RPBE//rev-vdW-DF2 predicts that the reaction Hf(cyclo[C(CH2)CHCHCHCH])(CH3O)(MeCp)(CH3)* → Hf(CH3O)(MeCp)(CH3)* + cyclo[C(CH2)CHCHCHCH]* on Si-terminated HfSi(210) (axes b < c < a) (remark: an adsorbate's ring lies on the surface, and has nearly left its metal) has a transition-state energy relative to the adsorbed reactant of 0.58 eV.
HSE06 hybrid DFT gives Be on Ga's site next to P on N's site in wurtzite GaN (P63mc) (in its lowest form at each charge) (remark: not checked against measurements) a (0/−1) acceptor level above the valence band of 1.17 eV, a ∂(ε(0/-1) − E_VBM)/∂P of 6 meV/GPa and a pressure dependence of the (0/-1) level depth below E_C, d(E_C − E_T)/dP of 32 meV/GPa.